Pt<sub>2</sub>IrS<sub>6</sub> (space group C2/m, #12), 2D form, 2L | r2SCAN+D3(BJ) | electronic density of states near the Fermi level (within about 0.2 eV) 0.399 states/eV per atom